DFT results

[DFT-PBEsol] RaSe₂ [#15]: CBM effective mass = 0.21 mₑ
[OFR2] PtMo [#51], +0.5% uniaxial strain along [001]: volume per atom = 15.0 Å^3/atom
[hybrid DFT (HSE06)] RhY₂Si [#38] (remark: without LO-TO splitting): top zone-centre optical mode = 313 cm⁻¹
[HISS] CoPtF6 [R-3], at 3 GPa: net spin moment = 0.38 μB per atom
[DFT-PBEsol] Sr2SnO4 [Cmce], -3% biaxial strain in the (100) plane: lowest Γ-point phonon frequency excluding acoustic modes (imaginary reported as negative) = -62.15 cm⁻¹
[DFT-PBEsol] Zn2CdHgS4 [P-42m]: formation enthalpy = -0.61 eV/atom
[MACE-MPA-0 (machine-learned potential)] SnIn₂ZnO₆ [#146]: formation enthalpy = -1.69 eV/atom
[r2SCAN+SOC] Co₂YMg₂ [#139]: net spin moment = 0.52 μB per atom
[DFT (r2SCAN)] Al₄SiC₄ [#186], -0.75% biaxial strain in the (0001) plane (remark: without LO-TO splitting): top zone-centre optical mode = 912 cm⁻¹
[rVV10] RhO₂F₆ [#2], at 4 GPa: longest Rh bond length in the first coordination shell = 1.889 Å, relative volume variation = -13.70 %
[PET-OMat-S (machine-learned potential)] LiRbO [#129] (remark: without LO-TO splitting): top zone-centre optical mode = 513 cm⁻¹
[MACE-MPA-0 (machine-learned potential)] KSe₈ [#119]: volume per atom = 36.5 Å^3/atom
[DFT (r2SCAN)] NbIrCuAl [F-43m]: D_calc = 10.67 g/cm3, mean nearest-neighbour distance = 2.668 Å, unit cell dimension a = 6.161 Å, ⟨d⟩ from the Ir site to its 8 NNs = 2.668 Å
[DFT (r2SCAN)] AuNi [#129], at 4 GPa: electronic DOS in a window of about ±0.2 eV centered on the Fermi energy = 0.709 states/eV per atom, average vF = 3.349 10⁵ m/s, near-EF spin polarization = -61.50 %, maximum atom-resolved spin moment = 0.682 μ_B
[DFT (r2SCAN)] ZrGaN₂ [#12]: unit cell dimension a = 4.477 Å, cell length b = 4.488 Å, cell length c = 4.542 Å, D_calc = 6.876 g/cm3, mean nearest-neighbour distance = 2.239 Å, average nearest-neighbor distance around Ga (CN = 6) = 2.251 Å
[DFT-PBEsol] Ti2VC2 [R-3m]: electronic DOS in a window of about ±0.2 eV centered on the Fermi energy = 0.714 states/eV per atom, direction-averaged Drude plasma frequency = 3.669 eV, ab-plane unscreened plasma frequency = 3.782 eV, intraband plasma frequency ωp (E ∥ c) = 3.430 eV, mean ρ0 × λ over crystal directions = 11.08 10⁻¹⁶ Ω m², (ρλ)_ab = 10.12 10⁻¹⁶ Ω m²
[DFT-PBEsol] CoLi₂Sr₂O₂S₂ [#139], +0.75% uniaxial strain along [001] (remark: without LO-TO splitting): top zone-centre optical mode = 573 cm⁻¹
[SevenNet-l3i5+D3(BJ) (machine-learned potential)] Na₂KP [#225]: polycrystalline P-wave velocity = 4.765 km/s, transverse acoustic velocity vT in polycrystalline form = 2.754 km/s, elastic Debye temperature θD = 324.6 K
[DFT-PBEsol] AlV [#11] (remark: without LO-TO splitting): top zone-centre optical mode = 386 cm⁻¹
[DFT-PBEsol] AlB₂PAs₂ [#44], +2.4% uniaxial strain along [010]: lowest Γ-point phonon frequency excluding acoustic modes (imaginary reported as negative) = 141.4 cm⁻¹, lattice thermal conductivity (κxx + κyy + κzz)/3 at 300 K = 91.28 W m-1 K-1, mean phonon thermal conductivity κph at 300 K, excluding phonon-isotope scattering = 92.14 W m-1 K-1
[MACE-MPA-0+D3(BJ) (machine-learned potential)] HgTeS₂ [#12] (remark: doubtful: it relaxed to a cell whose proportions differ from the given one's by over 8%): Γ-point frequency of the computational cell's topmost phonon branch = 325.1 cm⁻¹
[hybrid DFT (HSE06)] ZnCu₂SiS₂Se₂ [#42], -3% biaxial strain in the (001) plane: calculated lowest direct bandgap = 2.143 eV, energy difference ΔE with respect to the unstrained lattice = 11.26 meV/atom, mean in-plane stress (negative in compression) = -3.123 GPa
[DFT (r2SCAN)] Ga₂InBPN₃ [#8]: lowest Γ-point phonon frequency excluding acoustic modes (imaginary reported as negative) = -496.9 cm⁻¹
[SevenNet-l3i5 (machine-learned potential)] PdRuZr₄ [#123] (remark: doubtful: it relaxed to a cell whose proportions differ from the given one's by over 8%): formation enthalpy = -0.44 eV/atom
[SevenNet-l3i5 (machine-learned potential)] K₄OCl₂ [#139] (remark: without LO-TO splitting): top zone-centre optical mode = 281 cm⁻¹
[r2SCAN+D3(BJ)] BaHOCl [P63mc], on the lattice of BaHOBr: calculated band gap = 5.24 eV
[SCAN] Ga₂InAlO₆ [#8] (remark: doubtful: it includes the strain energy of another functional's geometry): formation enthalpy = -2.23 eV/atom
[hybrid DFT (HSE06)] PtNaPS₄ [#140], at 0.5 GPa: calculated band gap = 2.56 eV
[r2SCAN-L] NiRuZrSi₂ [#119]: volume per atom = 14.6 Å^3/atom
[PBEsol+DMFT] Sr2Ni2Ru2Si3Ge [C2]: maximum PM-phase persistent d-shell moment = 0.053 μ_B, largest equal-time local magnetic moment of any d shell = 1.409 μ_B, quasiparticle mass enhancement = 1.104
[MGGAC] Sn₂GeSiO₈ [#12]: orientationally averaged effective hole mass (harmonic average) = 1.388 mₑ
[DFT (r2SCAN)] CdAg₂GeSeTe₃ [#8] (remark: without LO-TO splitting): top zone-centre optical mode = 239 cm⁻¹